DFT results

| compound | space group | system | theory | remark | result |
|---|---|---|---|---|---|
| intermediate of the gas-phase oxidative addition Ru(acac)2(CO) + H2 → RuH2(acac)2(CO) | - | singlet, with both the old and the new bonds; acac: acetylacetonate | ωB97X-D3(BJ) | - | entropy relative to the separated reactants at 298 K and 1 bar -110.9 J/(mol K); Hirshfeld charge of the first reactant fragment -0.07 e |
| an isolated pair of neutral Ge and Ir atoms | - | lowest electronic state found, relative to the separate atoms | scalar-relativistic r2SCAN | not checked against measurements; lacks spin-orbit coupling, which matters here | V(r = 1.6 Å) 6.223 eV; V(r = 1.8 Å) -1.493 eV; V(r = 2 Å) -4.254 eV |
| the aqueous oxidation of the Si-Si bond of SiH2(OH)-Si(GeH3)3 (a cluster model of SiGe) by HO2⁻ | - | 3 further explicit waters, etchant at 1 mol/L, multistep oxidation | LC-ωPBE-D3(BJ)/SMD//B3LYP-D4 | this method missed its lab check | ΔG of the reactant complex vs. separated reactants (25 °C) -9.8 kJ mol⁻¹; activation free energy from the separated reactants to the first transition state (Si–O bond formation) at 25 °C 25.7 kJ mol⁻¹; ΔG(INT) vs. separated reactants (adduct, 25 °C) 1.5 kJ mol⁻¹; TS2 free energy relative to the sum of the isolated reactants (Si-O forms as Si-Si and O-O break with H transfer, T = 25 °C) 35.3 kJ mol⁻¹; ΔG of the product complex vs. separated reactants (25 °C) -503.7 kJ mol⁻¹ |
| a-InGaZnO4 obtained at a quenching rate of 270 K ps⁻¹ | - | Ga atom (bonded to 4 O at 1.80 to 1.92 Å) (the higher in coupling of 2 such), defect-free, quenched sample 2 | HSE06 on r2SCAN geometries | such values missed their lab check; a learned potential made the glass | NQCC C_Q for Ga-71 17.2 MHz |
| the aqueous cleavage of the In-Sb bond of InCl2(H2O)-SbH2 (a cluster model of InSb) by HF | - | 3 further explicit waters, etchant at 1 mol/L, a path on which the metal first binds the new group | ωB97M-V/SMD//B3LYP-D4 | this method missed its lab check; includes the metal's uptake of water; the metal may hold too few waters | electronic energy of the reactant complex relative to the isolated reactants -46.3 kJ mol⁻¹; electronic energy of the first transition state (In-F bond formation) relative to the separated reactants -19.8 kJ mol⁻¹; electronic energy ΔE of intermediate 1 (bond unbroken, new ligand other than H₂O on the metal centre) with respect to the free reactants -46.4 kJ mol⁻¹; electronic energy of TS2 (H transfer) relative to the separated reactants 51.2 kJ mol⁻¹; ΔEel of INT2 vs. separated reactants (scissile bond intact, new non-aqua ligand on the metal) -12.5 kJ mol⁻¹; ΔE_elec of the product complex vs. separated reactants -16.7 kJ mol⁻¹ |
| Mo | Im-3m | step along [001] on the (110) surface, unreconstructed, one layer high, from the vicinal (210) surface with terraces 6.6 Å wide | PBEsol | such dipoles came out smaller than the few measured ones | step dipole per period along the edge (positive values lower the work function) 0.277 D |
| the gas-phase dissociative ionization e⁻ + HfCl2(NMe2) → HfCl(NMe2)⁺ + Cl + 2 e⁻ | - | - | r2SCAN-D4//ωB97X-D3(BJ) | not checked against measurements | thermochemical threshold at 0 K 11.83 eV |
| ZrCl4 → ZrCl3 + Cl (gas phase) | - | - | ωB97M-V//ωB97X-D3(BJ) | not checked against measurements | bond dissociation energy (BDE) at 0 K 4.85 eV |